At the MACE-MPA-0 (machine-learned potential) level, TiHfCo₄Si₄ (No. 65) shows a volume per atom of 13.3 Å3/atom.

At the PBEsol level, WVSiGe3 (Cm) shows a volume per atom of 14.2 Å3/atom.